Computed values

Ba3Ga2O6 in I4/mmm, (001) surface; r2SCAN; surface formation energy 0.44 J m⁻²
Sc2Co3Al in No. 194, (20-21) surface plane; r2SCAN; surface formation energy 1.99 J m⁻²
MoO3 in No. 63, (210) surface plane; r2SCAN; surface formation energy 0.30 J m⁻²
ThGeSe3 in P21/m, (10-3) surface; r2SCAN+D4; surface formation energy 0.24 J m⁻²
ScAsS in No. 129, (001) surface plane; r2SCAN+rVV10; surface formation energy 0.77 J m⁻²
MgBeTe2 in Pna21, (210) surface; r2SCAN; surface formation energy 0.33 J m⁻²
Zr8Ru2N5 in P-3m1, (01-13) surface; r2SCAN; surface formation energy 1.71 J m⁻²
CuAl2-type Zr2Ni, (332) surface plane, no spin; r2SCAN; surface formation energy 1.92 J m⁻²